DFT results

Task: estimate the r2SCAN+D4 result for As₂S₃Y₄ (space group P2/m).
Answer: cell volume per atom 25 Å3/atom